CsAgCuVTe4 in Pna21, no. 33 / r2SCAN+rVV10 / net magnetization 0.00 μB per atom
CsIr3Te8 in P-1, no spin / r²SCAN / volumetric mass density 7.43 g/cm³ / cohesive energy 3.77 eV per atom / density of states at the Fermi energy 0.074 per eV per atom
CaAl2SiS6 in Cccm, no. 66 / r²SCAN / net magnetization 0.00 μB per atom
RbZrF5 in P-1 / PBE0, of the electrons alone, at long wavelengths / birefringence δ 0.012 / optical index n 1.511